{"formula": "hexagonal Mo3InS3", "sg": "#176", "xc": "PET-MAD-S 1.6 (machine-learned potential)", "K0 [GPa]": 41}
{"formula": "Al4NP2Sb", "sg": "Pmm2", "xc": "r2SCAN meta-GGA", "unit-cell parameter a [Å]": 3.743, "b [Å]": 7.781, "lattice parameter c [Å]": 5.223, "ρ [g/cm^3]": 3.336, "mean NN distance [Å]": 2.184, "mean separation ⟨d⟩ between antimony and its 4 closest neighbors [Å]": 2.615}
{"formula": "(10-11) rhombohedral MgHfO3 surface", "sg": "#148", "case": "d_slab = 4.4 Å", "xc": "HSEsol", "E_vac − E_CBM [eV]": 1.24}
{"formula": "monoclinic MgY8S4", "sg": "#12", "case": "neutral C_i center, 26-site supercell, all Δμ = 0 relative to the elemental phases", "xc": "HSE06 hybrid DFT", "remark": "doubtful: it includes the strain energy of another functional's geometry", "formation enthalpy [eV]": -0.91}
{"formula": "orthorhombic Cu3AsS4", "sg": "#31", "case": "In_Cu center (site 2 of 2), 1-in-12 replacement", "xc": "rev-vdW-DF2", "remark": "doubtful: it includes the strain energy of another functional's geometry", "substitutional energy [eV]": -0.10}
{"formula": "tetragonal Pt2AuZn", "sg": "#123", "xc": "vdW-DF2", "electronic DOS in a window of about ±0.4 eV centered on the Fermi energy [states/eV per atom]": 0.383}
{"formula": "orthorhombic Mg2YAg", "sg": "#44", "xc": "OFR2", "calculated Eg [eV]": 0.00}
{"formula": "Sr4SnO6", "sg": "R-3c", "case": "Sb substituting for Sn, 1 in 4", "xc": "r2SCAN meta-GGA", "remark": "doubtful", "substitutional energy [eV]": 2.21}
{"formula": "monoclinic YCrO4F", "sg": "#12", "case": "neutral V_O center (site 1 of 3), 28 atoms/cell", "xc": "HSE06 hybrid DFT", "calculated largest Eg near the Fermi energy [eV]": 2.545, "calculated electronic gap between occupied and empty levels [eV]": 2.545, "total spin moment ms of the cell [Bohr magnetons]": 2, "largest local spin magnetic moment μ_spin [Bohr magnetons]": 1.503}
{"formula": "hexagonal MgCuP", "sg": "#186", "xc": "HSE12s", "calculated Eg [eV]": 0.99}
{"formula": "(110) tetragonal Sc4ZrNi5 surface", "sg": "#123", "case": "d_slab = 4.4 Å", "xc": "HSE06 hybrid DFT", "calculated Eg [eV]": 0.00}
{"formula": "In2GaAlAs4", "sg": "P3m1", "case": "Si substituting for Al, 1 in 4", "xc": "r2SCAN meta-GGA", "calculated electronic gap between occupied and empty levels [eV]": 0.000, "calculated largest Eg near the Fermi energy [eV]": 0.231}
{"formula": "rhombohedral Co2Pd3Ni2", "sg": "#160", "xc": "DFT (PBEsol)", "lowest zone-centre optic mode frequency (negative when imaginary) [1/cm]": 54.39}
{"formula": "(11-20) hexagonal NiCu3 surface", "sg": "#187", "case": "d_slab = 3.7 Å", "xc": "HSE06 hybrid DFT", "calculated Eg [eV]": 0.00, "measured": "bulk Cu0.75Ni0.25 (alloy, Fm-3m): band gap = 0 eV (metallic, no gap)"}
{"formula": "wurtzite BeSe", "sg": "P63mc", "xc": "MS2", "cell volume per atom [Å³ per atom]": 17.0}
{"formula": "(10-10) hexagonal Zr2VCo3 surface", "sg": "#194", "case": "d_slab = 13.0 Å", "xc": "DFT (PBEsol)", "electronic DOS in a window of about ±0.2 eV centered on the Fermi energy [states/eV per atom]": 1.240}
{"formula": "SrRuIrSi2", "sg": "I-4m2", "xc": "HSEsol", "calculated Eg [eV]": 0.00}
{"formula": "LaTlSSe", "sg": "R3m", "xc": "SevenNet-0 (machine-learned potential)", "cell volume per atom [Å³ per atom]": 31.2}
{"formula": "cubic HfNbMnCo", "sg": "#216", "case": "neutral O_i center, 32 atoms/cell", "xc": "DFT (PBEsol)", "max. displacement of host atoms [Å]": 0.361}
{"formula": "(110) orthorhombic ScIrGa2 surface", "sg": "#63", "case": "d_slab = 3.8 Å", "xc": "rev-vdW-DF2", "remark": "doubtful: it includes the strain energy of another functional's geometry", "specific surface energy [J/m2]": 1.68}
{"formula": "triclinic Ti8Ta2Rh", "sg": "#2", "case": "Nb_Ti center (next to 1 Rh, 1 Ta and 9 Ti), 1-in-24 replacement", "xc": "DFT (PBEsol)", "substitutional energy [eV]": 0.12}
{"formula": "Pd2Te3", "sg": "R-3c", "case": "(10-11) surface, 8.6 Å film", "xc": "HISS", "electronic DOS in a window of about ±0.2 eV centered on the Fermi energy [states/eV per atom]": 0.373}
{"formula": "(100) tetragonal Nb8Ni surface", "sg": "#139", "case": "d_slab = 9.6 Å", "xc": "HISS", "remark": "doubtful: it includes the strain energy of another functional's geometry", "specific surface energy [J/m2]": 2.75}
{"formula": "hexagonal Hf3Rh2Al3", "sg": "#189", "case": "neutral H_i center, 24-site supercell, all Δμ = 0 relative to the elemental phases", "xc": "PET-OMAD-S (machine-learned potential)", "formation enthalpy [eV]": -0.13}